First-principles data

Cu12Zn5Ga2 intermetallic [C2/m] by r2SCAN => first-neighbor distance r(Cu–Zn) 2.43 Å, shortest Cu–Cu bond length 2.46 Å, first-neighbor distance r(Cu–Ga) 2.48 Å
CrMnAl24 intermetallic [C2/m] by r2SCAN => Bader partial charge averaged over Cr sites -1.55 e, Bader partial charge averaged over Mn sites -1.99 e, Bader partial charge averaged over Al sites 0.15 e
AcScO2Se [P4mm] by r²SCAN shifted to the HSE06 gap => n(0) 2.15, optical permittivity ε_opt 4.60, 589 nm refractive index 2.21, birefringence in the long-wavelength limit 0.061, birefringence at 589 nm 0.082, Abbe's number 24
silver dichromate [P-1] by r2SCAN => first-neighbor distance r(Cr–O) 1.60 Å, first-neighbor distance r(Ag–O) 2.31 Å
CaLaIn intermetallic [P63/mmc] by r2SCAN => first-neighbor distance r(La–In) 3.24 Å, shortest Ca–Ca bond length 3.55 Å
YFe intermetallic [P63/mmc] by r²SCAN+rVV10 => imaginary part of the interband dielectric function at 0.5 eV 42, imaginary part of the interband dielectric function at 0.75 eV 29, imaginary part of the interband dielectric function at 1 eV 34, imaginary part of the interband dielectric function at 1.25 eV 27, imaginary part of the interband dielectric function at 1.5 eV 18, imaginary part of the interband dielectric function at 2 eV 17
KMnGeF5 [C2/c] by r²SCAN+U shifted to the HSE06 gap => refractive index at 589 nm for light polarized along b 1.55, RI at 589 nm (vibration direction 23° from a) 1.57, refractive index at 589 nm at 48° to the c axis 1.58
Sc8Pd2Pt intermetallic [C2/m] by r2SCAN => formation energy from the elements -0.62 eV atom⁻¹
gadolinium nickel borocarbide [I4/mmm] by r2SCAN => ρ × λ (worst axis) 13.9 ×10⁻¹⁶ Ω m², degree of spin polarization of the current 21 %
C16H20O [P21] by r²SCAN+rVV10 => C11 16.1 GPa, C12 6.7 GPa, C13 9.6 GPa, C22 13.7 GPa, C23 9.0 GPa, C33 23.2 GPa
Y2MgPdO6 (yttrium magnesium palladium oxide) [P21/c] by r2SCAN => splitting of the top two valence bands 0.00 eV
AgInSeS [I212121] by r²SCAN+rVV10 => Bader partial charge averaged over Ag sites 0.38 e, Bader partial charge averaged over In sites 1.24 e, Bader partial charge averaged over Se sites -0.74 e, Bader partial charge averaged over S sites -0.88 e
MgHfPd2Cu2Al2 [P-4m2] by r2SCAN => reflectivity at 450 nm 45 %, reflectivity at 550 nm 54 %, reflectivity at 633 nm 57 %, reflectivity at 650 nm 57 %
La2Rh2Al intermetallic [C2/c] by r2SCAN => La 5d projected DOS at the Fermi level (states/eV per La atom) 0.49, La 4f projected DOS at the Fermi level (states/eV per La atom) 0.052, Rh 4d projected DOS at the Fermi level (states/eV per Rh atom) 0.22, Al 3p projected DOS at the Fermi level (states/eV per Al atom) 0.34
NaLiZrSe3 [P21/m] by r2SCAN => distance to the convex hull 28 meV/atom, cohesive energy (E_coh) 4.17 eV atom⁻¹, density 4.16 g/cm3
KLi2As (potassium lithium arsenide) [Pmmn] by r2SCAN => electron effective mass m* 0.29 m_e
Ba3PdIn intermetallic [C2/m] by r2SCAN => Pd-site Vzz 8.03 ×10²¹ V/m², quadrupole asymmetry parameter for palladium 0.06, size of the Pd NMR quadrupolar coupling CQ 128 MHz, highest-frequency Pd NQR line 38.4 MHz, In-site Vzz -11.7 ×10²¹ V/m², quadrupole asymmetry parameter for indium 0.58
ScZrPd2Sn2 [R3m] by r2SCAN => reflectivity at 450 nm 51 %, reflectivity at 550 nm 45 %, reflectivity at 633 nm 42 %, reflectivity at 650 nm 43 %
LuInF6 [Fm-3m] by r2SCAN => ⟨V_Bader⟩(Lu) 11.9 Å3, ⟨V_Bader⟩(In) 11.1 Å3, ⟨V_Bader⟩(F) 17.3 Å3
Cs2MoSCl5 [I4mm] by r²SCAN+U+rVV10 => electron effective mass m* 11.00 m_e
C7H5KO5S [P-1] by r²SCAN+rVV10 shifted to the HSE06 gap => n(0) 1.73, optical permittivity ε_opt 3.01, 589 nm refractive index 1.78, birefringence in the long-wavelength limit 0.341, birefringence at 589 nm 0.392, Abbe's number 23
Ba5Ru2O10 (barium ruthenium oxide) [C2221] by r2SCAN => B0 85 GPa
K2MnZr2Te6 [C2/m] by r²SCAN+rVV10 => computed minimum vertical gap between the valence and conduction bands 0.62 eV, bandgap calculated with spin–orbit coupling (SOC) 0.32 eV
Cu2InRuO6 (copper indium ruthenium oxide) [P-1] by r2SCAN => C45 -7.9 GPa, C46 -15.3 GPa, C56 -0.4 GPa